{"formula": "BaCu2Sn2", "sg": "I4/mmm", "xc": "r2SCAN", "interband ε2 (0.5 eV)": 20, "interband ε2 (0.75 eV)": 15, "interband ε2 (1 eV)": 11, "interband ε2 (1.25 eV)": 9.1, "interband ε2 (1.5 eV)": 10, "interband ε2 (2 eV)": 15}
{"formula": "Zn3CuTa2", "sg": "P63/mmc", "xc": "r2SCAN", "interband ε2 (0.5 eV)": 66, "interband ε2 (0.75 eV)": 62, "interband ε2 (1 eV)": 39, "interband ε2 (1.25 eV)": 35, "interband ε2 (1.5 eV)": 30, "interband ε2 (2 eV)": 16}
{"formula": "InZnCu6", "sg": "P-6m2", "xc": "r2SCAN", "interband ε2 (3 eV)": 6.8, "interband ε2 (5 eV)": 6.2}
{"formula": "VMo2", "sg": "C2/m", "xc": "r2SCAN", "interband ε2 (3 eV)": 22, "interband ε2 (5 eV)": 16}
{"formula": "YCaS2", "sg": "P4/mmm", "xc": "r2SCAN", "interband ε2 (3 eV)": 0.22, "interband ε2 (5 eV)": 4.7}
{"formula": "ScMgAuGa", "sg": "F-43m", "xc": "r2SCAN", "interband ε2 (0.5 eV)": 23, "interband ε2 (0.75 eV)": 36, "interband ε2 (1 eV)": 36, "interband ε2 (1.25 eV)": 24, "interband ε2 (1.5 eV)": 16, "interband ε2 (2 eV)": 13}
{"formula": "Ni6ScSi4", "sg": "P-6m2", "xc": "r2SCAN", "interband ε2 (3 eV)": 12, "interband ε2 (5 eV)": 9.4}
{"formula": "BaNi2Sn2", "sg": "P4/nmm", "xc": "r2SCAN", "interband ε2 (3 eV)": 6.9, "interband ε2 (5 eV)": 6.0}